First-principles data

Q: What does vdW-DF give for CuP<sub>2</sub>MoSe<sub>6</sub> in C2?
A: The highest spin magnetic moment among all atomic sites is 2.437 μ_B.

Task: estimate the r²SCAN result for RaMoF<sub>6</sub> (radium molybdenum fluoride) in R-3m.
Answer: highest spin magnetic moment among all atomic sites 1.733 μ_B